Calculated properties

cubic Ag3HfTe4 in P-43m | r²SCAN+rVV10 | reflectance at 450 nm 33 % | reflectance at 550 nm 22 % | reflectance at 633 nm 18 % | reflectance at 650 nm 17 %
monoclinic K2Pu2VS6 in C2/m | r²SCAN+rVV10 | Pu-site μ_spin magnitude (incl. SOC) 4.09 μ_B | V-site μ_spin magnitude (incl. SOC) 2.03 μ_B | total spin moment M_spin with spin–orbit coupling (SOC) 10.72 μB per formula unit